Intact adsorbed NiCp2 on bare CoSi2(111) slab whose topmost trilayer is Si–Co–Si (θ = 0.91 nm⁻²) was studied in r²SCAN on r²SCAN+rVV10 geometries (remark: partly dissociated, with a bond stretched by over 18%), where its Φ (with adsorbate) equals 3.92 eV.
Intact adsorbed BuSH on clean (110) surface of tungsten (θ = 0.88 nm⁻²) was studied in r²SCAN on r²SCAN+rVV10 geometries (remark: at best metastable, as a reacted form is lower), where its Φ (with adsorbate) equals 3.89 eV.